DFT results

When Ac4O4Br3Cl [No. 107] is calculated with HSE06 hybrid DFT (remark: doubtful: it includes the strain energy of another functional's geometry), the enthalpy of mixing ΔH_mix from the P4/nmm end members AcOBr and AcOCl is 4.083 meV per atom.